Calculated properties

Calculations on delafossite CuFeO2 in R-3m with Boltzmann equation in r2SCAN+U yield a κC/(κP + κC) at T = 300 K (r2SCAN+U phonon BTE) of 0.74 % and a mode-averaged phonon linewidth normalized by frequency at 300 K in r2SCAN with a Hubbard U correction of 2.0 %.
Calculations on Mn₂VO₅ in C2/c, no. 15 with PBEsol+U, on the structure from r2SCAN+U yield a clamped-ion dielectric permittivity ε(∞) of 6.70.
With the Boltzmann equation for a metal (on r2SCAN's electron-phonon coupling, with PBEsol's spin-orbit correction), we obtain for TaWB2 in Amm2 a conduction-electron mean free path at 300 K calculated with r2SCAN plus any correction for spin-orbit interaction of 7.4 nm, an electron-phonon resistivity ρe-ph at T = 300 K of 14.33 μΩ cm, a 300 K resistivity of 8-nm-wide square nanowires from r2SCAN, corrected for spin-orbit interaction where applicable of 20.9 μΩ cm, an electron Drude lifetime τD at T = 300 K from r2SCAN, with spin–orbit correction if any of 8.9 fs, a resistivity along the most resistive direction divided by that along the least resistive (r²SCAN, any spin-orbit correction included) of 1.65 and a ρph(300 K) along the best-conducting direction (r2SCAN, SOC-corrected where applicable) of 11.74 μΩ cm.
With r2SCAN, we obtain for the LiCuZrTe₃(001) surface in C2/m, no. 12 an ionisation energy of 3.7 eV.
With r2SCAN, we obtain for Sc₂Zn₃ in Cmcm, no. 63 a G of 51 GPa and a tensile modulus of 128 GPa.
With r2SCAN+rVV10, we obtain for Ba₂YGaTe₅ in Cmc2₁, no. 36 a net magnetic moment μ of 0.0 μB per atom.
With r2SCAN, we obtain for the MnFeCo₆(112) surface in P4/mmm, no. 123 a workfunction of 4.8 eV.
With r2SCAN, we obtain for In₂Ga₃As₃S₃ in Pmm2, no. 25 a net magnetic moment μ of 0.0 μB per atom.
With r2SCAN+U, we obtain for Li4CrCl6F in F-43m a largest atom-resolved magnetic moment of 2.75 μB, a magnetic polarization J of 0.00 T and an energy by which FM order is favored over the best competing order of -1 meV per magnetic atom.
With HSE06, we obtain for LiSrSb in Pnma, no. 62 a calculated VBM–CBM gap of 1.2 eV.
With HSE06, we obtain for RbTlTiO₃ in Pnma, no. 62 a calculated minimum direct band gap of 4.06 eV.
Calculations on Ga2TeS2 in I41md with AMSET without the carriers' screening of phonons (r2SCAN's bands fitted to HSE06's, with spin-orbit coupling) yield a μh (AMSET, 900 K) of 1 cm²/(V s), a maximum p-type power factor at 900 K from AMSET of 3.6 μW/(cm K²), a p-type Seebeck coefficient S (10¹⁹ cm⁻³, 900 K, AMSET) of 574 uV/K, a dimensionless figure of merit at 900 K, optimized over hole concentration, for an assumed phonon thermal conductivity of 0.29, a second-best-axis μp at 900 K computed with AMSET of 1 cm²/(V s) and a polar optical phonon scattering rate of holes in the pure crystal at 900 K of 417.9 per ps.
Calculations on VSb₃O₇ in P1̄, no. 2 with r2SCAN+rVV10 yield a formation energy per atom of -1.8 eV per atom.
Calculations on Sr4Fe3O10 in I4/mmm with r2SCAN yield a K0 of 145 GPa.
Calculations on zircon-type ScVO₄ with r2SCAN (remark: with a line 70% as strong at 831 cm⁻¹) yield a dominant Raman peak position (700–1400 cm⁻¹ window) of 938 cm^-1.
With HSE06, we obtain for Ra₂Mn₂Sb₂O in P6₃/mmc, no. 194 a calculated minimum direct band gap of 1.65 eV.
Calculations on NaZn₃Ga₂ in P6/mmm, no. 191 with r2SCAN, with independent particles yield an Im(ñ) of the film at 365 nm of 3.64 and a thin-film refractive index (n) at λ = 365 nm of 1.43.
Calculations on the RuTa₂O₇F(010) surface in Cmmm, no. 65 with r2SCAN yield a specific surface energy of 0.9 J m-2.
Calculations on Cu₈Ge in I4/mmm, no. 139 with revTPSS yield a volume per atom of 12 Å^3/atom.
With r2SCAN, we obtain for Ni3Sn-type La3Al in P63/mmc a K0 of 39 GPa.
With HSE06, we obtain for HgGa₄As₄S in Cm, no. 8 a calculated minimum direct band gap of 1.07 eV, a calculated E_gap with SO coupling of 0.99 eV, a D_calc of 5.74 g/cm³ and an energy relative to the most stable decomposition products of 5 meV atom⁻¹.
With r2SCAN+rVV10, we obtain for the (010) surface of MgZn2S3 in Cmc21 a specific surface energy of 0.7 J m-2.
Calculations on V3InN in Pm-3m with r2SCAN yield a volume per atom of 13 Å^3/atom.
With AMSET without the carriers' screening of phonons (r2SCAN's bands fitted to HSE06's, with spin-orbit coupling), we obtain for NaZn₂InTe₄ in I4̄2m, no. 121 a μh (AMSET, 600 K) of 15 cm²/(V s), a maximum p-type power factor at 600 K from AMSET of 9.7 μW/(cm K²), a p-type Seebeck coefficient S (10¹⁹ cm⁻³, 600 K, AMSET) of 402 uV/K, a dimensionless figure of merit at 600 K, optimized over hole concentration, for an assumed phonon thermal conductivity of 0.44, a second-best-axis μp at 600 K computed with AMSET of 14 cm²/(V s) and a polar optical phonon scattering rate of holes in the pure crystal at 600 K of 142.1 per ps.